Computed values

[AFQMC on cohesion (with the RPA's size correction)] CsAlTe2 (C2/c): AFQMC atomization energy per atom = 3.28 eV per atom, relative correlation contribution to the cohesive energy = 38 %
[AFQMC on cohesion (with the RPA's size correction)] beta-TeO3: AFQMC atomization energy per atom = 3.55 eV per atom, relative correlation contribution to the cohesive energy = 70 %
[AFQMC on cohesion (with the RPA's size correction)] AgCu2AsS4 (I-4): AFQMC atomization energy per atom = 3.38 eV per atom, relative correlation contribution to the cohesive energy = 59 %
[AFQMC on cohesion (with the RPA's size correction)] AgGaO2 (I-42d): AFQMC atomization energy per atom = 4.21 eV per atom, relative correlation contribution to the cohesive energy = 43 %
[AFQMC on cohesion (with the RPA's size correction)] NaLiHgO2 (Cccm): AFQMC atomization energy per atom = 3.05 eV per atom, relative correlation contribution to the cohesive energy = 49 %
[AFQMC on cohesion (with the RPA's size correction)] BeSnAsP (Cc): AFQMC atomization energy per atom = 3.64 eV per atom, relative correlation contribution to the cohesive energy = 46 %
[AFQMC on cohesion (with the RPA's size correction)] KLiS (P4/nmm): AFQMC atomization energy per atom = 3.28 eV per atom, relative correlation contribution to the cohesive energy = 33 %
[AFQMC on cohesion (with the RPA's size correction)] Li2BeF4 (Fd-3m): AFQMC atomization energy per atom = 4.82 eV per atom, relative correlation contribution to the cohesive energy = 23 %
[AFQMC on cohesion (with the RPA's size correction)] CuBS2 (I-42d): AFQMC atomization energy per atom = 4.43 eV per atom, relative correlation contribution to the cohesive energy = 44 %
[AFQMC on cohesion (with the RPA's size correction)] MgScZrN3 (R3m): AFQMC atomization energy per atom = 6.07 eV per atom, relative correlation contribution to the cohesive energy = 39 %
[AFQMC on cohesion (with the RPA's size correction)] B2AsP (I-42d): AFQMC atomization energy per atom = 4.93 eV per atom, relative correlation contribution to the cohesive energy = 37 %
[AFQMC on cohesion (with the RPA's size correction)] Al2MoO6 (C2): AFQMC atomization energy per atom = 5.91 eV per atom, relative correlation contribution to the cohesive energy = 41 %